DFT results

PET-OMAD-S (machine-learned potential) predicts that TiNb7N8 (Cmmm) has a Hill shear modulus of 134.4 GPa, a Young's modulus (Voigt–Reuss–Hill average) of 351.8 GPa, a Poisson's ratio (Voigt–Reuss–Hill average) of 0.309, a polycrystalline longitudinal elastic wave velocity v<sub>l</sub> of 7.742 km s⁻¹, a shear sound speed (polycrystalline) of 4.071 km s⁻¹ and a Debye characteristic temperature from elastic data of 621.5 K.

DFT-PBE gives the erbium chromium germanide Er<sub>3</sub>CrGe<sub>2</sub> (Pnma) a unit cell dimension a of 11.50 Å, a unit cell dimension b of 4.316 Å and a cell length c of 10.68 Å.